Computed values

We ran PBEsol (partly with r²SCAN force constants) + T-matrix and Boltzmann transport on a B substitutional on N in AlN (defect charge -2, conc. 1E20 cm-3, w/o free-carrier scattering, directional avg.) (remark: the same calculation in r2SCAN missed its lab check on dopants that give free carriers; the defect's scattering is probably a little low; the change in the bonds probably reaches beyond the atoms calculated) and found that its lattice thermal conductivity at 300 K (free paths limited by boundaries to 20 nm) is 28.8 W/(m K), its lattice thermal conductivity at 300 K (free paths limited by boundaries to 100 nm) is 62.3 W/(m K) and its lattice thermal conductivity at 300 K (free paths limited by boundaries to 1000 nm) is 107 W/(m K).